A surface Zn atom (bonded to 3 O, and to Cl of the adsorbate; 0.1 Å above the adsorbate-free surface's top heavy atom; one of 3 alike) beside reacted MoO2Cl2 (split into ClMoO2 (on O and Zn) and Cl (on Zn)) on bare wurtzite ZnO(10-10) (coverage 0.75 per nm²) was studied in HSE06 ΔSCF on r2SCAN+rVV10 geometries (remark: its lab check passed, but had no case like this; its calibration, in a metal, may not carry over; other products may be lower), where its Zn 2p3/2 binding energy (referenced to the vacuum level of the adsorbate-free surface, calibrated to one measured line) equals 1026.79 eV.